Computed values

We ran LAK on SrB2PbO6 [R-3, rhombohedral] and found that its hole effective mass mh* harmonically averaged over directions is 2.416 m0.

When Zn4MgS4Te [I-4m2, tetragonal] (fixed MgCd4S4Te cell) is calculated with TASK, the hole effective mass mh* harmonically averaged over directions is 0.610 m0.

We ran r2SCAN on RhHfLiGe [F-43m, cubic] and found that its hole effective mass mh* harmonically averaged over directions is 0.547 m0, its arithmetic mean of the Voigt and Reuss shear moduli is 69.80 GPa, its isotropic Young's modulus in the Voigt–Reuss–Hill (VRH) scheme is 181.7 GPa, its elastic stiffness constant C11 is 204.1 GPa and its elastic stiffness constant C12 is 126.8 GPa.

When SnH2Br2 [C2/c, monoclinic] is calculated with rVV10 (remark: doubtful), the hole effective mass mh* harmonically averaged over directions is 1.674 m0.

We ran r2SCAN on BaSrHfS4 [Cmmm] (+1% biaxial strain in the (001) plane, other dimensions held) (remark: doubtful) and found that its hole effective mass mh* harmonically averaged over directions is 0.900 m0.

When sulphur dioxide [Cc, monoclinic] is calculated with LAK, the hole effective mass mh* harmonically averaged over directions is 4.503 m0.

When KSc2NbO6 [R3] is calculated with TASK (remark: doubtful), the hole effective mass mh* harmonically averaged over directions is 2.152 m0.

We ran LDA on PbCdSe2 [I-42d] and found that its hole effective mass mh* harmonically averaged over directions is 0.716 m0.

We ran r2SCAN on In2Sc2YN5 [I4/mmm, tetragonal] and found that its hole effective mass mh* harmonically averaged over directions is 0.369 m0.

We ran PBEsol on Zn7Se6Te [R3m, rhombohedral] and found that its hole effective mass mh* harmonically averaged over directions is 0.263 m0.

When C10H8I2N2Pt [C2/c, monoclinic] (at 2 GPa) is calculated with HSE06+D3 (remark: doubtful), the hole effective mass mh* harmonically averaged over directions is 2.163 m0.

We ran HSE06 on cubic perovskite barium metasilicate (remark: doubtful) and found that its hole effective mass mh* harmonically averaged over directions is 0.643 m0.